Computed values

Within r2SCAN-D4//ωB97X-D3(BJ), the gas-phase dissociative ionization e⁻ + CoCp(CO)(PH3) → Co(CO)(PH3) + Cp⁺ + 2 e⁻ (remark: not checked against measurements) is found to have a thermochemical threshold energy at 0 K of 11.83 eV. Within HSE06-D3(BJ) on r2SCAN+rVV10 geometries, a parallel bilayer of BN midway between Ab Bc and Ab Ca stacking (under a vertical pressure of 1 GPa, sites lettered from the bottom, anions in capitals) (remark: not checked against measurements; sensitive to the layer spacing, which this method didn't relax) is found to have an energy (enthalpy) relative to Ab Bc stacking of 4.86 meV per unit cell. A C atom (in C10H8Co; bonded to 2 C and Co, and to 2 Ru of the surface; one of 2 alike) of reacted CoCp2 (split into C10H8Co (on Ru) and 2 × H (on Ru)) on bare RuAl(110) (coverage 1.00 per nm²) was studied in PBEsol ΔSCF on r2SCAN+rVV10 geometries (remark: not checked against measurements; other products may be lower), where its core-level C 1s binding-energy shift (relative to C bonded to 4 H in gaseous CH4, after adding the adsorbate-free surface's work function) equals -1.43 eV. Within PBEsol on rescaled r2SCAN geometries (VASP), substitutional V on the Si site at the (5,3) triple Shockley stacking fault on the (0001) plane in hexagonal SiC (P6<sub>3</sub>mc) (4H polytype, Zhdanov numbers counted towards the Si face, charge +1, relative to its cubic site in the bulk on the polar fault's lower-energy side) (remark: not checked against measurements; uncertain by about 0.01 eV from the potential step across the fault) is found to have a site energy (0.9 Å from the fault's middle towards the anion face, in cubic stacking) of 0.114 eV, a site energy (1.6 Å from the fault's middle towards the cation face, in hexagonal stacking) of 0.167 eV and a site energy (3.5 Å from the fault's middle towards the anion face, in cubic stacking) of 0.056 eV. Within CCSD(T)//ωB97X-D3(BJ), gas-phase RuF₃Cl fragmenting into RuF₂Cl and atomic fluorine (remark: not checked against measurements; some of this molecule's thresholds have a large triples correction; a ground state's spin is unsure) is found to have a bond dissociation energy at 0 K of 3.17 eV. the elementary step CH<sub>3</sub>N(C)CH<sub>2</sub>CH<sub>2</sub>N(CH<sub>2</sub>)CH<sub>3</sub>* → CH<sub>3</sub>N(C)CH<sub>2</sub>CH<sub>2</sub>N(CH)CH<sub>3</sub>* + H* at the Al/Co-terminated (110) surface of CoAl was studied in optB88-vdW//rev-vdW-DF2 (remark: the same calculation in rev-vdW-DF2 missed its lab check), where its activation barrier from the adsorbed reactant equals 0.26 eV. Within r2SCAN, Te on Cu's site at the top of the slip by 1/2[1-10] on (110) in Cu (Fm-3m) is found to have a Bader charge of Te (on the site nearest the fault plane) of -0.10 e, a distance from Te to its nearest atom (on the site nearest the fault plane) of 2.469 Å, a Bader charge of Te (far from the fault) of -0.15 e, a distance from Te to its nearest atom (far from the fault) of 2.625 Å and a relaxation volume (far from the fault) of 13.1 Å³. Bis(ethylcyclopentadienyl)ruthenium adsorbed on a full inhibitor layer of ethanol (bound by EtOH + OH* → C2H5O* + H2O; 5.6 per nm²), less one molecule per cell, on Cu<sub>2</sub>O(100) surface bearing 5.6 bridging OH groups per nm², representing the native oxide of copper (1.43 nm² cell) was studied in transition-state theory on HSE06-D3(BJ)//r2SCAN+rVV10 (remark: not checked against measurements; with estimated vibrations), where its Arrhenius activation energy of molecular desorption (250 °C) equals 0.67 eV, its log10 of the rate constant of molecular desorption in s⁻¹ (150 °C) equals 10.3, its log10 of the rate constant of molecular desorption in s⁻¹ (250 °C) equals 11.8 and its log10 of the rate constant of molecular desorption in s⁻¹ (350 °C) equals 12.8. Within LAK on r2SCAN geometries, an In atom (with a share of the trapped electrons; neighbours O at 2.15, 2.18, 2.25 and 2.29 Å; nearest metal In at 2.82 Å; 4.57 Å from the defect) at interstitial H (charge -1; as a hydroxyl; nearest metals In at 2.5 Å, In at 2.5 Å, In at 2.6 Å, Zn at 2.9 Å and Ga at 3.1 Å) in non-crystalline InGaZnO<sub>4</sub> (remark: such values missed their lab check, which had only other elements; a learned potential made the glass; metals trap two of the electrons, and in HSE06 such forms are almost never as stable as charge +1; includes a lasting rearrangement of the glass) is found to have a quadrupole coupling C_Q of ¹¹⁵In of -176 MHz and a field-gradient asymmetry η of 0.40. The reaction O-AlEt2* + NH3 → O-AlEt(NH2)* + C2H6 (co-reactant's ligand exchange; following O-H* + AlEt3 → O-AlEt2* + C2H6; the grafted Al is bonded to one O and one OH of the surface) on low-cristobalite SiO<sub>2</sub>(101) with 4.9 single silanol groups per square nanometre (1.63 nm² cell) was studied in RPBE//r2SCAN+rVV10 (remark: not checked against measurements), where its adsorption energy before reaction (negative if bound) equals -0.83 eV, its reaction energy (from the separated reactants to the separated products) equals -0.97 eV, its reaction energy (from the separated reactants to the separated products, at the best site found) equals -1.36 eV, its reaction energy (from the separated reactants to the adsorbed products, before desorption) equals -0.66 eV and its desorption energy of the gaseous product equals -0.31 eV. wurtzite AlN with Ca on 4.17% of the cation sites and Hf on 4.17% of the cation sites (stress-free, one quasi-random Al44Ca2Hf2N48 cell, uniform polarization reversal through the layered hexagonal structure) was studied in r2SCAN+rVV10, where its volume per cation site (at the transition state) equals 20.43 Å³, its c/a ratio (at the transition state) equals 1.295 and its computed band gap (at the transition state) equals 3.23 eV. Within scalar-relativistic LDA, an isolated pair of neutral P and Nb atoms (lowest electronic state found, spin-unrestricted) (remark: unlike r2SCAN's) is found to have a net number of unpaired spins (0.25 Å apart) of 0.00, a net number of unpaired spins (0.3 Å apart) of 0.00, a net number of unpaired spins (0.35 Å apart) of 0.00, a net number of unpaired spins (0.4 Å apart) of 0.00, a net number of unpaired spins (1 Å apart) of 0.00 and a net number of unpaired spins (1.2 Å apart) of 2. An O atom (bonded to 1 In, 1 Ga and 1 Zn; 2.63 Å from the defect) at an O vacancy holding two H (charge +2; as one H on metal and a hydroxyl; the missing O was bonded to 1 In, 1 Ga and 2 Zn; nearest metals Ga at 1.7 Å, Zn at 2.1 Å, Zn at 2.3 Å, In at 2.8 Å and Ga at 3.5 Å) in amorphous In-Ga-Zn-O (In:Ga:Zn = 1:3:2) was studied in r2SCAN (remark: not checked against measurements; a learned potential made the glass; without the cell's charged background, about 0.2 eV higher per unit of positive charge; with the core hole its sign may differ), where its initial-state O 1s binding-energy shift (relative to its element's mean in the defect-free film) equals 0.00 eV and its initial-state O 1s binding-energy shift (relative to the same atom without the defect) equals 0.44 eV. tetragonal SrCu<sub>2</sub>Si<sub>2</sub> (I4/mmm) was studied in HSE06 (remark: not checked against measurements), where its Fermi surface area summed over both spins equals 24.5 Å⁻², its mean Fermi velocity equals 9.88 ×10⁵ m/s and its density of states at the Fermi level equals 0.269 states/(eV atom). Within LAK on r2SCAN geometries, an O atom (bonded to 3 Ga and 1 Zn; to 2 Ga and 1 Zn without the defect; 2.95 Å from the defect) at an O vacancy (charge 0; the missing O was bonded to 1 Ga and 3 Zn; nearest metals Zn at 1.5 Å, Zn at 1.6 Å, Zn at 1.9 Å, Ga at 2.6 Å and Zn at 3.1 Å) in amorphous In-Ga-Zn-O (In:Ga:Zn = 1:3:6) (remark: such values missed their lab check; a learned potential made the glass; includes a lasting rearrangement of the glass) is found to have a quadrupole coupling C_Q of ¹⁷O of -3.62 MHz. a single Ru adatom on bare θ-TaN(0001), ending in Ta was studied in transition-state theory on r2SCAN+rVV10 with rev-vdW-DF2's prefactor (remark: this method missed its lab check on barriers; the program warned about an electronic state; the slab's magnetism may be an artefact), where its rate per path of hopping in the easiest direction (25 °C) equals 1e+06 s⁻¹, its rate per path of hopping in the easiest direction (100 °C) equals 2e+07 s⁻¹, its rate per path of hopping in the easiest direction (250 °C) equals 5.8e+08 s⁻¹ and its rate per path of hopping in the easiest direction (400 °C) equals 3.8e+09 s⁻¹.